Simulation summary

compound  space group  system  functional  remark  result
CH3CH2OH* → CH2CH2OH* + H* on Ru(0001) precovered with 2.9 PF3/nm²  -  periodic surface cell of 1.02 square nanometres  harmonic transition-state theory on rev-vdW-DF2  this method missed its lab check on clean surfaces' barriers  200 °C forward rate constant, log10(k/s⁻¹) 7.2; 300 °C forward rate constant, log10(k/s⁻¹) 8.1; 400 °C forward rate constant, log10(k/s⁻¹) 8.7; lg(k_rev/s⁻¹) at 300 °C, site-normalised, unit coverages 6.3
gas-phase ligand exchange between IrH(CO)4 and Zn(C2H5)2 to form Ir(C2H5)(CO)4 and ZnH(C2H5)  -  -  ωB97X-D3(BJ)  -  reacting Ir-H bond length in reactant 1 1.62 angstrom; Mayer bond order of the reacting Ir-H bond in the first reactant 0.76; first reactant's Hirshfeld charge on iridium -0.02 e; length of the reacting Zn–C bond in the second reactant 1.96 angstrom; Mayer bond index for the Zn-C bond that reacts in the second reactant 0.97; Zn Hirshfeld charge (reactant 2) 0.48 e
Si28B24N54C8H10 model of amorphous SiBCN with 8 at.% hydrogen  -  reaction B-C + CH3OH → B-OCH3 + H-C of one molecule with one B-C bond, single site selected for low ETS, d(B–C) = 1.65 Å, attacked B bonded to 2 N + 1 C, leaving C to 3 B + 1 Si at θ = 103°, 113°, 117° from this bond  r²SCAN+rVV10  not checked against measurements; the glass is a bond-switching model; this glass's gap and easiest reactions may be those of defects  energy of the unreacted molecule adjacent to the bond vs. the isolated molecule and guest-free glass -0.74 eV
Ba-doped antipolar orthorhombic Pbca Hf0.5Zr0.5O2 with 3.12% Ba on the cation sites and 1.56% charge-compensating O vacancies on the O sites  -  Zr16Hf15BaO63 SQS supercell, one configuration, matched to the polar phase's (001) plane at +1% biaxial strain, own lowest-energy orientation  r²SCAN+rVV10  -  effective number of nearest neighbors of Ba 7.3; mean bond length at Ba sites 2.633 angstrom; effective number of nearest neighbors of Hf 6.7; mean bond length at Hf sites 2.132 angstrom; effective number of nearest neighbors of Zr 6.7; mean bond length at Zr sites 2.150 angstrom
cerium-doped cubic SrTiO3 (space group Pm-3m), 6.25% Sr-site substitution, 1.0×10²¹ cm⁻³  -  neutral dopants arranged periodically, fixed undoped r2SCAN cell, without spin-orbit interaction  LAK on r²SCAN geometries  the same calculation in HSE06 missed its lab check; forms that distort the whole host were lower  electron optical mass (pristine host, rigid-band model, same carrier concentration) 0.769 mₑ; unscreened Drude plasma frequency of the pure host with equivalent rigid-band electron doping 1.37 eV
GeH2(SiH3)-H cluster modelling SiGe, with its Ge-H bond oxidized by H2O2 + F⁻ in aqueous solution  -  +3 explicit H2O, [preassociated etchant] = 1 M, one-step oxidation  ωB97M-V/SMD//B3LYP-D4  this method missed its lab check; B3LYP-D4 and ωB97M-V disagree, so the saddle may be misplaced; probably too high, as this functional overestimates saddles with a long O-O bond; ωB97M-V's barriers for Ge and SiGe are far above those from measured etch rates  gas-phase electronic contribution to ΔG‡ at 25 °C 142.4 kJ mol⁻¹; ΔΔG‡_solv (continuum model, 25 °C) -6.6 kJ mol⁻¹; ZPE contribution to ΔG‡ at 25 °C -10.4 kJ mol⁻¹; thermal enthalpy correction to ΔG‡ (excluding ZPE) at 25 °C 4.7 kJ mol⁻¹; −TΔS contribution to ΔG‡ at 25 °C 34.9 kJ mol⁻¹
reaction in which H3PO4 cleaves the B–O bond of the borosilicate glass model fragment B(OH)2-OSi(OH)3 in an aqueous medium  -  no extra explicit waters, [etchant] = 1 mol/L, by an associative mechanism  ωB97M-V/SMD//B3LYP-D4  this method missed its lab check; the change with temperature is unreliable  Gibbs free energy barrier at 80 °C (largest rise from the reactants or any preceding minimum) 62.0 kJ mol⁻¹; lg(k/s⁻¹) per bond from Eyring theory at 80 °C and c(etchant) = 1 mol/L 3.7; Gibbs free energy barrier at 160 °C (largest rise from the reactants or any preceding minimum) 76.9 kJ mol⁻¹; lg(k/s⁻¹) per bond from Eyring theory at 160 °C and c(etchant) = 1 mol/L 3.7
Ti(C6H6)2/purge/SiCl4/purge/H2/purge thermal ALD cycle for TiSi2 on C54-TiSi2(111) (Si-terminated)  -  doses: 10 Pa for 2 s then 100 Pa for 10 s then 100 Pa for 10 s, with 5 s purges  a mean-field microkinetic model on optB88-vdW//rev-vdW-DF2 (worse than guessing on published processes)  this model missed its lab check; the model has no sink for the precursor's carbon, so any that stays limits growth; saturation is unsure, as dense layers rebuild the surface; no growth of TiSi2, with solid TiC favoured; that may be false, as this functional puts deposition too far uphill; not yet steady; the lack of growth may be false, as a ligand can't leave in the model  net growth per cycle of silicon at a deposition temperature of 100 °C -0.016 atoms/nm²; net growth per cycle of titanium at a deposition temperature of 100 °C -0.0078 atoms/nm²
hexagonal Mo1 P1  P-6m2  vacancy-mediated Bi diffusion, on the Mo sublattice, in a pair with one Mo vacancy  r2SCAN  not checked against measurements; a structure wasn't relaxed in its final electronic state; a saddle isn't fully relaxed; an upper bound; activation energies built on it missed their lab check  migration barrier within the (001) plane 3.93 eV; peak energy of the highest impurity–vacancy exchange step, measured from the most strongly bound impurity–vacancy pair 1.30 eV
Si4O5N2 on Si(001)  -  Si atom (bonded to 2 O at 1.66 to 1.75 Å, 1 N at 1.72 Å and 1 Si at 2.58 Å; 1.8 Å from the defect's centre; 1.3 Å into the amorphous Si4O5N2 from the interface) at an N vacancy (charge +1; 0.4 Å into the amorphous Si4O5N2 from the interface) in a stack  r²SCAN ΔSCF on HSE06 geometries  atoms' shifts narrowly missed their lab check; one small model of the interface; atoms move off their sites; the frozen core made Si's shifts 12% too large in test molecules; includes this model's interface dipole  ΔEB(Si 2p) referenced to the mean EB inside the Si without the defect 3.61 eV
the reaction Ni(cyclo[CCHCHCHCH])* → Ni* + cyclo[CCHCHCHCH]* on Al-terminated NiAl(100)  -  -  optB88-vdW//rev-vdW-DF2  the same calculation in rev-vdW-DF2 missed its lab check; the saddle has no imaginary mode on a rigid slab  reaction barrier measured from the adsorbed reactant 0.41 eV
aqueous Ti(OH)3-OTi(OH)3 + OH⁻ reaction (Ti–O cleavage, TiO2 cluster model)  -  4 extra explicit H2O, [etchant] = 1 M, hydrolysis pathway  r²SCAN-D4/SMD//B3LYP-D4  this method missed its lab check; the metal has fewer neighbors than in many solids, so may react far more easily than its film; the metal may hold too few waters; ωB97M-V's barriers on metals are below measured ones; forms with a further bridge, which can be much lower, were left out  Gibbs free energy barrier at 25 °C (largest rise from the reactants or any preceding minimum) 41.7 kJ mol⁻¹; lg(k/s⁻¹) per bond from Eyring theory at 25 °C and c(etchant) = 1 mol/L 5.5